Simulation summary

The etch step (*Ge)2(*GeH)GeH + HF(g) + H2O(g) → (*Ge)2GeHF + *GeH2 + H2O(g) (HF breaking the Ge-Ge dimer bond, with H2O as the proton's relay) on (2×1) Ge(100) with one hydrogen atom chemisorbed on each atom of the surface dimers (1.28 nm² cell) was studied in HSE06-D3(BJ)//r2SCAN+rVV10 with a ωB97M-V cluster correction (remark: r2SCAN+rVV10 missed its lab check on barriers), where its forward barrier from the adsorbed state equals 1.61 eV, its barrier height relative to the separated reactants equals 0.91 eV and its reverse barrier from the adsorbed products equals 1.58 eV.

An O atom (bonded to 2 In and 1 Ga; 2.93 Å from the defect) at an O vacancy (charge 0; the missing O was bonded to 1 In, 1 Ga and 1 Zn; nearest metals Zn at 1.4 Å, Ga at 1.7 Å, In at 1.9 Å, Zn at 2.8 Å and Zn at 3.4 Å) in reduced-density amorphous InGaZnO4 (ρ = 5.53 g cm⁻³) was studied in DFT (r2SCAN) (remark: such values missed their lab check; a learned potential made the glass), where its ¹⁷O QCC (C_Q) equals 5.73 MHz and its quadrupole asymmetry parameter η equals 0.71.

Within r2SCAN+rVV10, the reaction O-H* + SiH3Me → O-SiH2Me* + H2 (first ligand exchange) on amorphous SiO2 with a surface OH density of 4.1 nm⁻² (1.45 nm² cell) (remark: one patch of a glass that a learned potential made; charges from the smooth valence density) is found to have a Bader charge on the reacting Si atom in the transition state of 2.77 e.

An In atom (neighbours O at 2.00, 2.05, 2.07 and 2.11 Å; nearest metal In at 3.16 Å; 2.55 Å from the defect) at interstitial H (charge +1; as a hydroxyl; nearest metals In at 2.6 Å, In at 2.7 Å, Ga at 2.8 Å, In at 2.8 Å and Ga at 2.9 Å) in amorphous In-Ga-O with In:Ga = 1:1 was studied in LAK on r2SCAN geometries (remark: such values missed their lab check, which had only other elements; a learned potential made the glass), where its QCC C_Q for In-115 equals 297 MHz and its quadrupole asymmetry parameter η equals 0.45.

Within rev-vdW-DF2//r2SCAN+rVV10, bis(tert-butylimido)bis(dimethylamido)molybdenum adsorbed on a full inhibitor layer of aniline (bound by aniline + OH* → C6H6N* + H2O; 4.5 per nm²), less one molecule per cell, on amorphous Al2O3 with 7.2 OH/nm² (1.11 nm² cell) (remark: not checked against measurements; crowded by its periodic images; one patch of a glass that a learned potential made; the slab has a lower form) is found to have an energy of molecular adsorption, with negative values meaning bound of -0.74 eV.

Within r2SCAN+rVV10, a free-standing (111) film of 5 cation layers cut from polar orthorhombic (Pca21) ZrO2 (polar axis c, 1×2 cell, with 1 × (F⁻ added on the positive face and O replaced by F on the negative face) per 92 Å² cell) (remark: not checked against measurements) is found to have a layer-averaged cation Bader charge (cation layer 1, numbered from the positive face of the polarisation) of 2.66 e, a layer-averaged cation Bader charge (cation layer 2, numbered from the positive face of the polarisation) of 2.68 e, a layer-averaged cation Bader charge (cation layer 3, numbered from the positive face of the polarisation) of 2.68 e, a layer-averaged cation Bader charge (cation layer 4, numbered from the positive face of the polarisation) of 2.69 e and a layer-averaged cation Bader charge (cation layer 5, numbered from the positive face of the polarisation) of 2.66 e.

Within RPBE-D3//r2SCAN+rVV10, BF3 on pristine rutile-type TiO2(110) (coverage 0.87 per nm², reacted: split into BF2 (on O) and F (on Ti), 1 B-F bond opened) (remark: not checked against measurements; depends on the slab's thickness; other products may be lower) is found to have an adsorption energy with surface reaction, referenced to the gas-phase molecule (exothermic negative) of -1.11 eV.

Within DFT (r2SCAN), polar orthorhombic (Pca21) Hf0.5Zr0.5O2 with La on 6.25% of the cation sites and compensating vacancies on 1.56% of the O sites ((111) film at -2% biaxial strain, one quasi-random Hf15Zr15La2O63 cell) (remark: not checked against measurements) is found to have a unit-cell parameter a of 5.250 Å, a unit-cell dimension along the b axis of 5.055 Å and a lattice parameter c of 5.112 Å.

An In atom (bonded to 6 O; to 5 O without the defect; 2.81 Å from the defect) at interstitial H (charge +1; as a hydroxyl; nearest metals Zn at 2.5 Å, Ga at 2.5 Å, In at 2.6 Å, In at 2.8 Å and In at 2.9 Å) in amorphous phase of In-Ga-Zn-O with 3:1:2 cation stoichiometry was studied in LAK on r2SCAN geometries (remark: such values missed their lab check, which had only other elements; a learned potential made the glass), where its QCC C_Q for In-115 equals -109 MHz.

SiMe2(NMe2)2 adsorbed on Mo(110), with half a layer of O in threefold hollows (2×1) (coverage 0.89 per nm², intact) was studied in rev-vdW-DF2 (remark: not checked against measurements), where its adsorption energy, negative when adsorption is favourable equals -0.90 eV.

substitutional Br on one Si site 4.4 Å below the Si-terminated (112) surface of tetragonal MoSi2 was studied in r2SCAN+rVV10 on rescaled rev-vdW-DF2 geometries (remark: the same calculation in rev-vdW-DF2 missed its lab check on pure metals), where its substitution energy of Br for Si (Br referenced to gas-phase HBr minus ½ H2, Si to solid Si) equals 4.05 eV.

Within RPBE, the W-terminated WC-type WC(0001) / bcc W(110) junction (listed from the bottom up, matched at 14:15 surface cells, strained by up to 1.4%, close-packed rows parallel) (remark: the same calculation in r2SCAN missed its lab check; an idealized interface) is found to have a work of adhesion Wad of the WC (lower)/W (upper) interface of 5.26 J m-2.

the electron-capture-induced dissociation of vapor-phase Fe(NO) into NO and Fe⁻ was studied in PBE0-D3(BJ)//ωB97X-D3(BJ) (remark: not checked against measurements; a ground state's spin is unsure), where its minimum energy thermochemically required for the reaction at 0 K equals 1.12 eV.

gaseous HfClBr (name: bromochlorohafnium) was studied in binary-encounter-Bethe (BEB) theory on Hartree-Fock orbitals with an ωB97M-V threshold (remark: not checked against measurements; Hartree-Fock's electronic state may differ from DFT's; spin-contaminated), where its maximum total electron-impact ionization cross section equals 11.9 Å² and its energy of the electron-impact ionisation cross-section maximum equals 62 eV.

The reaction O-H* + MoO2Cl2 → O-MoO2Cl* + HCl at a full inhibitor layer of acetylacetone (enol) (bound by Hacac + OH* → C5H7O2* + H2O; 3.3 per nm²) on amorphous HfO2 with 6.7 OH/nm² (1.19 nm² cell, gas at 10 Pa) was studied in transition-state theory on optB88-vdW//r2SCAN+rVV10 (remark: not checked against measurements; from a constrained structure, not a true saddle; one patch of a glass that a learned potential made; with estimated vibrations), where its Arrhenius Ea of the reaction from the adsorbed state at 400 °C equals 0.91 eV, its log10 of the rate constant from the adsorbed state in s⁻¹ at 400 °C equals 4.9, its common logarithm of the rate coefficient for the reverse process (per second) at 400 °C equals 9.1 and its log10 of the reaction probability at 400 °C equals -6.8.

the gas-phase dissociative ionization e⁻ + WOCl4(PMe3) → WCl4(PMe3)⁺ + O + 2 e⁻ was studied in ωB97M-V//ωB97X-D3(BJ) (remark: not checked against measurements), where its minimum energy thermochemically required for the reaction at 0 K equals 12.77 eV.

Within PBE0-D3(BJ)//ωB97X-D3(BJ), the gas-phase dissociative ionization e⁻ + GeMe2(OMe)2 → GeMe(OMe)2 + CH3⁺ + 2 e⁻ (remark: not checked against measurements) is found to have a minimum energy thermochemically required for the reaction at 0 K of 13.33 eV.

a neutral Sb atom interacting with a neutral Tl atom in vacuum (lowest electronic state found, head-on collision, by centre-of-mass energy) was studied in scalar-relativistic ωB97M-V (remark: not checked against measurements; lacks spin-orbit coupling, which matters here), where its classical turning point at 1 eV equals 2.194 Å, its classical turning point at 3 eV equals 2.046 Å, its classical turning point at 10 eV equals 1.813 Å, its classical turning point at 30 eV equals 1.566 Å and its classical turning point at 100 eV equals 1.286 Å.

A Si atom (in C3H9Si; bonded to 3 C, and to O of the surface) of reacted SiMe3Cl (split into C3H9Si (on O) and Cl (on In)) on adsorbate-free In2O3(111) in the bixbyite structure (coverage 0.56 per nm²) was studied in r2SCAN ΔSCF on r2SCAN+rVV10 geometries (remark: not checked against measurements; other products may be lower), where its shift of the silicon 2p3/2 binding energy from that of silicon bonded to 3 C and one Cl in trimethylsilyl chloride vapour equals -1.42 eV, its initial-state part of the Si 2p3/2 shift (relative to Si bonded to 3 C and Cl in gaseous SiMe3Cl) equals -0.39 eV and its final-state (screening) part of the Si 2p3/2 shift (relative to Si bonded to 3 C and Cl in gaseous SiMe3Cl) equals -1.03 eV.

A Ga atom (bonded to 4 O; 3.68 Å from the defect) at an O vacancy (charge 0; the missing O was bonded to 1 Ga and 2 Zn; nearest metals Ga at 1.4 Å, Zn at 1.6 Å, Zn at 2.2 Å, Ga at 3.1 Å and Ga at 3.5 Å) in amorphous Ga-Zn-O with Ga:Zn = 1:1 was studied in DFT (r2SCAN) (remark: such values missed their lab check; a learned potential made the glass), where its ⁷¹Ga quadrupolar coupling constant C_Q equals -22.8 MHz and its quadrupole asymmetry parameter η equals 0.54.

one Hf atom on free-standing monolayer 1H-MoS2 with three empty S columns about one ring was studied in HSE06+rVV10 on r2SCAN+rVV10 geometries (remark: the same calculation in r2SCAN+rVV10 missed its lab check), where its E_ads at the most favorable site, referenced to the isolated atom, positive for binding equals 7.79 eV, its saddle-point energy for permeation relative to the free atom equals -5.36 eV, its energy of the most strongly bound site measured from the adatom state on the pristine sheet equals -5.16 eV and its energy of the penetration transition state referenced to the adatom on the pristine sheet equals -2.72 eV.

Within optB88-vdW//r2SCAN+rVV10, MoCl5 adsorbed on a full inhibitor layer of butanethiol (bound by BuSH → C4H9S* + H*; 5.1 per nm²) on bare C54-TiSi2(001) (1.57 nm² cell) (remark: not checked against measurements; the adsorbed precursor is ionized, so this holds only at about one per cell; the slab has a lower form) is found to have an energy of molecular adsorption, with negative values meaning bound of -1.55 eV.

An In atom (with a share of the trapped electrons; neighbours O at 2.10, 2.11 and 2.16 Å; nearest metal Zn at 2.65 Å; 2.86 Å from the defect) at interstitial H (charge -1; as a hydroxyl; nearest metals In at 2.6 Å, In at 2.8 Å, Zn at 2.8 Å, In at 2.9 Å and Zn at 3.0 Å) in amorphous In-Ga-Zn oxide (In:Ga:Zn = 4:2:3) was studied in DFT (r2SCAN) (remark: not checked against measurements; a learned potential made the glass; it may ionize in a larger cell; metals trap two of the electrons, and in HSE06 such forms are almost never as stable as charge +1; without the cell's charged background, about 0.2 eV higher per unit of positive charge; with the core hole its sign may differ), where its initial-state In 1s binding energy relative to the average for indium in the defect-free film equals -0.23 eV and its initial-state contribution to the In 1s binding energy shift, referenced to the same atom with no defect present equals -0.01 eV.

The reaction N-H* + RuCpEt(CO)2 → N-Ru(C5H5)(CO)2* + C2H6 (RuCpEt(CO)2 = dicarbonyl(cyclopentadienyl)(ethyl)ruthenium) on AlN(0001) with three NH2 and one NH3 per four surface Al atoms (1.00 nm² cell, gas at 10 Pa) was studied in transition-state theory on ωB97M-V//r2SCAN+rVV10 (remark: r2SCAN+rVV10 missed its lab check on sticking probabilities; a lower path may exist; the polar slab has an unscreened field; with estimated vibrations), where its log10 of the site-normalized net reaction rate in s⁻¹ at 150 °C, with competing channels neglected equals -26.9, its log10 of the site-normalized net reaction rate in s⁻¹ at 250 °C, with competing channels neglected equals -21.8, its log10 of the site-normalized net reaction rate in s⁻¹ at 350 °C, with competing channels neglected equals -18.3 and its log10 of the site-normalized net reaction rate in s⁻¹ at 450 °C, with competing channels neglected equals -15.7.

the gas-phase protolysis SiH2Cl2 + (CH3)3CNH2 → SiHCl2NHC(CH3)3 + H2 was studied in ωB97X-D3(BJ), where its length of the newly formed Si–N bond in the first product equals 1.69 Å, its MBO of the newly formed Si–N bond in product 1 equals 1.25, its q_Hirshfeld(Si) in product 1 equals 0.37 e, its H–H bond distance (new bond, second product) equals 0.76 Å and its MBO(H–H) for the new bond in product 2 equals 1.00.

the gas-phase reaction MoCl5(SMe) → MoCl5 + SMe was studied in a collision-limit estimate on CCSD(T)//PBE0-D3(BJ) (remark: not checked against measurements), where its upper-bound log10 k(p→∞) at 200 °C, with k in s⁻¹ equals 8.3, its upper-bound log10 k(p→∞) at 300 °C, with k in s⁻¹ equals 10.0 and its upper-bound log10 k(p→∞) at 400 °C, with k in s⁻¹ equals 11.1.

[Cd(HO2)(H2O)5]⁺(aq) (octahedral, singlet, ligand bound by 1 O, protonated at O; ligand, in any protonation state: peroxide) was studied in ωB97M-V/SMD//B3LYP-D4 with no outer waters (remark: a structure keeps a stray imaginary mode), where its Cd–O(ligand) Wiberg bond index equals 0.20, its lowest Cd–H2O bond order (Wiberg) equals 0.09 and its maximum cadmium–water bond order (Wiberg) equals 0.10.

An ordered monolayer of the phosphonic acid C10H6F17O3P (R-PO(OH)2 → RPO3H* + H*, R = 1H,1H,2H,2H-perfluorodecyl, H* on a surface anion) on bare monoclinic WO3(001) substrate (1.84 molecules per nm², 1 per cell) was studied in rev-vdW-DF2 (remark: this kind of calculation missed its lab check; such changes were mostly too negative; protons moved, so the layer isn't quite the equation's product), where its work function shift relative to the uncoated surface, from the vacuum potential step in the absence of band bending equals -0.62 eV.

the N_O defect in a-In-Ga-Zn-O with a cation ratio of In:Ga:Zn = 3:2:1 (at an O site originally bonded to Ga at 1.86 Å, Ga at 1.95 Å, In at 2.15 Å, Fermi level at the conduction band minimum, against ½N2 and ½O2) was studied in hybrid DFT (HSE06) (remark: a learned potential made the glass; not checked against measurements, and a related check on crystals missed; one site in one model), where its E^f (q = +1) equals 5.08 eV and its E^f (q = -1) equals 3.84 eV.

Within HISS, Nb on Ga's site in wurtzite GaN (space group P63mc) (net spin 0 μB at charge +2 and 1 μB at charge +1) is found to have a mass-weighted atomic displacement between the relaxed +2 and +1 charge states of 1.39 amu^½ Å and a maximum displacement of any atom between the q = +2 and q = +1 geometries of 0.10 Å.

the gas-phase reaction Al(N(CH3)2)(C2H5)2 → Al(N(CH3)2)(C2H5)(CH2) + CH3 was studied in optB88-vdW//PBE0-D3(BJ) (remark: not checked against measurements), where its ΔHr(T = 298 K) equals 327.9 kJ mol⁻¹.

Within harmonic transition-state theory on RPBE//rev-vdW-DF2, CO2_ad → CO_ad + O_ad on IrSi (011) (Si-terminated, axes b < a < c) is found to have a log10 k_fwd (s⁻¹) at 200 °C of 7.5, a log10 k_fwd (s⁻¹) at 300 °C of 8.5, a log10 k_fwd (s⁻¹) at 400 °C of 9.3, a base-10 logarithm of the per-site reverse rate constant in s⁻¹ at 300 °C and unit coverages of 11.3 and a log10 γ at 300 °C, γ = reaction probability per gas-surface collision of -5.4.